TiB2 (P6/mmm), Cu migration by the vacancy mechanism, on Ti's site, paired with a vacancy of Ti / RPBE on r²SCAN geometries (remark: not checked against measurements; an upper bound; activation energies built on it missed their lab check) / activation energy for migration within the (001) plane: 4.54 eV / upper-bound activation energy for migration in three dimensions: 8.26 eV / highest transition-state energy among the impurity hops, referenced to the ground-state impurity–vacancy complex: 0.61 eV
the Hf vacancy on Hf/Si-terminated CuAl2-type Hf2Si(101), ideal cut, lowest-energy termination / RPBE (remark: the same calculation in r2SCAN missed its lab check on pure metals' adatoms; this ideal face wouldn't be stable in equilibrium; the path runs obliquely to this direction) / E_m (∥ [-1-11]): 2.38 eV / diffusion activation energy parallel to [-1-11], including the defect formation energy, for the stoichiometric crystal at 300 °C: 2.91 eV / migration barrier perpendicular to [-1-11]: 2.38 eV / E_f + E_m, diffusion ⊥ [-1-11], stoichiometric, 300 °C: 2.91 eV